* LiGaSiAs2Te (space group Cc): HSE theoretical smallest valence-to-conduction band separation at the same k-point 2.45 eV
* In2SnO5 (space group Pnma): HSE theoretical smallest valence-to-conduction band separation at the same k-point 2.71 eV, mass density 7.11 g cm⁻³
* ZnSnO2F2 (space group Pmmm): HSE theoretical smallest valence-to-conduction band separation at the same k-point 3.29 eV
* Na4Al2TaNbO10 (space group Pm): HSE theoretical smallest valence-to-conduction band separation at the same k-point 3.84 eV
* V2Te2O7F2 (space group P-1): r²SCAN+U+rVV10 theoretical smallest valence-to-conduction band separation at the same k-point 2.12 eV
* Zn4BeO5 (space group P21): r²SCAN theoretical smallest valence-to-conduction band separation at the same k-point 2.05 eV
* LiAl2VN4 (space group Pmn2_1): HSE theoretical smallest valence-to-conduction band separation at the same k-point 3.84 eV
* RhAlSi6 (space group R-3): HSE theoretical smallest valence-to-conduction band separation at the same k-point 1.02 eV
* Cd2Se3S (space group Pc): HSE theoretical smallest valence-to-conduction band separation at the same k-point 1.85 eV
* NaNbSiO5 (space group Pna2_1): HSE theoretical smallest valence-to-conduction band separation at the same k-point 5.17 eV
* Ge2Si2BrCl (space group P-3m1): HSE theoretical smallest valence-to-conduction band separation at the same k-point 1.29 eV
* Cs5KTi2O7 (space group Pc): HSE theoretical smallest valence-to-conduction band separation at the same k-point 4.92 eV, theoretical band gap in the presence of spin-orbit coupling 4.92 eV
* CoAsTe (space group P2_1/c): HSE theoretical smallest valence-to-conduction band separation at the same k-point 0.58 eV
* Ba3Sc2IrO9 (space group P-3m1): HSE theoretical smallest valence-to-conduction band separation at the same k-point 2.00 eV, mass density 6.72 g cm⁻³, energy relative to competing phases -32 meV atom⁻¹
* Rb3NaBaW3O12 (space group Ia-3): r²SCAN theoretical smallest valence-to-conduction band separation at the same k-point 5.21 eV
* CuAu2NbTe4 (space group P-42m): HSE theoretical smallest valence-to-conduction band separation at the same k-point 1.72 eV